With LAK with a full core hole on r2SCAN geometries, we obtain for an O atom (neighbours Zn at 2.07 Å (which has 4 O), In at 2.16 Å (5 O), In at 2.19 Å (6 O), In at 2.33 Å (6 O)) in a-InZnO (In:Zn = 5:1) (pristine, quenched model 3, 1 eV broadening, energies calibrated against the measured ZnO peak) (remark: such values missed their lab check; a learned potential made the glass) an onset of the O K-edge absorption (where the cross-section reaches 0.25 Mb) of 531.69 eV, a centroid of the O K-edge absorption (over 528 to 548 eV) of 538.00 eV, a peak energy of the O K-edge absorption (1st of 3 peaks) of 533.2 eV, a peak energy of the O K-edge absorption (2nd of 3 peaks) of 534.6 eV and a peak energy of the O K-edge absorption (3rd of 3 peaks) of 538.8 eV.